DFT results

compound	symmetry	method	E_f [eV atom⁻¹]
tetragonal Au-Cu-Zn compound AuCu2Zn	I-4m2	PET-OMat-S (machine-learned potential)	-0.12
isokite (CaMgPO4F)	-	SevenNet-0+D3(BJ) (machine-learned potential)	-3.08